DFT results

crystal  symmetry  system  method  remark  result
the gas-phase dissociation SiH2(NMe2)2 → SiH2(NMe2) + NMe2  -  -  PBE0-D3(BJ)//ωB97X-D3(BJ)  not checked against measurements  bond dissociation energy (BDE) at 0 K 3.74 eV
gaseous tBuF  -  name: tert-butyl fluoride  binary-encounter-Bethe (BEB) theory on Hartree-Fock orbitals with an ωB97M-V threshold  -  σ_max (total electron-impact ionization) 11.2 Å²
gaseous GaMe2(nBu)  -  name: butyldimethylgallium  ωB97M-V//ωB97X-D3(BJ)  the ion is at best metastable  weight of Ga-centered 4p orbitals in the relaxed anion's excess-electron orbital 53 %; weight of Ga-centered 4s orbitals in the relaxed anion's excess-electron orbital 14 %; weight of H-centered 1s orbitals in the relaxed anion's excess-electron orbital 9 %; weight of C-centered 2p orbitals in the relaxed anion's excess-electron orbital 7 %; weight of C-centered 2s orbitals in the relaxed anion's excess-electron orbital 4 %; fraction of the excess-electron orbital not spanned by the occupied free-atom shells at the anion equilibrium geometry 13 %
LaNiZn  No. 189  geometry optimized at the r²SCAN level  r2SCAN + SOC  -  ρ₀λ product along a (constant mean free path approximation) 20.0 ×10⁻¹⁶ Ω m²; c-axis ρ₀λ figure of merit in the constant-mean-free-path approximation 10.3 ×10⁻¹⁶ Ω m²; constant-mean-free-path ρλ (harmonic mean over the three principal axes) 15.2 ×10⁻¹⁶ Ω m²
reaction Ir(Me-amd)* + O* → Ir(CH3NC(CH3)NCH2)* + OH* on Ir(111)  -  Me-amd: N,N'-dimethylacetamidinate  rev-vdW-DF2  -  breaking C-H bond distance at the TS 1.54 Å; length of the forming H-O bond in the transition state 1.11 Å; ν‡ (magnitude of the imaginary frequency, fixed slab) 681 1/cm; q_Bader(ads) at the TS -0.28 e; ZPE correction to the forward barrier -0.17 eV
*MoBr2 + *H → *MoBr + *HBr on Mo(321)  -  -  harmonic transition-state theory on RPBE//rev-vdW-DF2  the path may rise further; only an estimate, as no saddle converged  log10 of the site-normalized forward rate constant in s⁻¹ at unit coverages, 200 °C -16.4; log10 of the site-normalized forward rate constant in s⁻¹ at unit coverages, 300 °C -10.8; log10 of the site-normalized forward rate constant in s⁻¹ at unit coverages, 400 °C -6.8; log10 of the reverse rate coefficient in s⁻¹ per surface site at 300 °C, for unit coverages of the reacting species 9.2
rock-salt LaSb  No. 225  geometry optimized at the r²SCAN level  LAK  without dispersion, so weakly bound layers or chains may lie too far apart; its Fermi surface is small, so slight doping could change this greatly  G/A (ballistic) across (001) 0.0239 ×10¹⁵ S/m²; G/A (ballistic) across (110) 0.0250 ×10¹⁵ S/m²; G/A (ballistic) across (111) 0.0254 ×10¹⁵ S/m²
clean CoSi2(111) surface with Si–Co–Si trilayer termination  -  N atom (bonded to 2 H and C, and to Si of the surface) of intact adsorbed aniline, adsorbate coverage of 0.91 per nm²  r2SCAN+rVV10  -  bonded N–H distance 1.02 Å; bonded N–C distance 1.45 Å; nitrogen–silicon bond distance to the surface 1.99 Å; height above the topmost non-hydrogen atom of the adsorbate-free surface 1.9 Å
*Rh(CH2CHCH2)(CO)2 + *O → *Rh(CO)2 + *CH2CH(CH2)O on Rh(211)  -  -  RPBE//rev-vdW-DF2  this method puts whole depositions too far uphill  reaction energy for separately adsorbed reactants and products 1.04 eV
amorphous Ga2O3  -  O atom (neighbours Ga at 1.90 Å (which has 5 O), Ga at 1.93 Å (5 O), Ga at 2.00 Å (5 O)), defect-free, quenched sample 1, 1 eV broadening, energy scale calibrated to ZnO's measured peak  r2SCAN with half a core hole  not checked against measurements; a learned potential made the glass  O K-edge XAS peak cross-section (1st of 4 peaks) 1.35 Mb; O K-edge XAS peak cross-section (peak 2 of 4) 1.11 Mb; O K-edge XAS peak height (absolute cross section, 3rd of 4 peaks) 0.68 Mb; oxygen K-edge X-ray absorption cross section at peak 4 of 4 0.50 Mb
gas-phase reaction MoH2Cp2 + Si(OH)(OSiH3)3 → MoHCp2(OH) + SiH(OSiH3)3  -  second reactant: a molecular model of a lone silanol; surface modeled: silica  PW6B95-D3(BJ)//ωB97X-D3(BJ)  not checked against measurements  Δ‡H at 298 K (singlet PES, referenced to separated reactants) 166.6 kJ mol⁻¹
diamond cubic Si  Fd-3m  B on Si's site next to interstitial Cr, charge +1, spin 2, about Cs symmetry, nucleus: Si with 1 B at 2.19 Å, 3 Si at 2.38 to 2.45 Å and 1 Cr at 2.61 Å, 2.61 Å from the atom with the most spin  r2SCAN on HSE06 geometries  the isotropic part lacks core polarization  ²⁹Si isotropic hyperfine coupling constant 4.72 MHz; ²⁹Si anisotropic HFCC A_aniso (A∥ = A_iso + 2A_aniso) -1.72 MHz
Al(CH3CH(CH2)CH3)Cl2 adsorbed on Al-terminated Al3Ti(110)  -  -  optB88-vdW//rev-vdW-DF2  the same calculation in rev-vdW-DF2 missed its lab check on binding energies  adsorption free energy in the harmonic approximation at 200 °C and 10 Pa -0.55 eV; adsorption free energy in the harmonic approximation at 300 °C and 10 Pa -0.27 eV; adsorption free energy in the harmonic approximation at 400 °C and 10 Pa 0.00 eV
an O vacancy holding two H in amorphous In-Zn oxide (In:Zn = 1:5)  -  -  HSE06 (relaxed in HSE06)  a learned potential made the glass; not checked against measurements; the RPA puts such levels lower in energy  σ[ε(+2/0)], site-to-site 0.15 eV; site-to-site variation (standard deviation) of the +2/0 level, after any energetically favorable hop at each charge 0.15 eV
single Pt_Al defect 2.3 Å beneath the Al-terminated (001) surface of θ-CuAl2  -  -  RPBE on rescaled rev-vdW-DF2 geometries  the same calculation in rev-vdW-DF2 missed its lab check on pure metals  ΔE_sub (Pt from Pt(s), Al to Al(s)) -1.12 eV; solute segregation energy (zero at the corresponding site 4.7 Å deep, negative where this site is more stable) -0.09 eV
W  No. 229  pure shear stress on the (001) plane in the [100] direction  DFT (PBEsol)  -  τ_true(γ = 21%) 28.3 GPa; τ_true(γ = 22.5%) 29.1 GPa; τ_true(γ = 23.5%) 29.3 GPa; τ_true(γ = 24%) 28.9 GPa; τ_true(γ = 24.5%) 28.0 GPa; τ_true(γ = 28%) 11.8 GPa